DFT results

r2SCAN run on Zn2Ni6Sr3Ge (P-3m1, trigonal) finished: total magnetic moment per atom = 0.00 μB/atom
r2SCAN run on Be2CuRu (P4/mmm, tetragonal) finished: total magnetic moment per atom = 0.00 μB/atom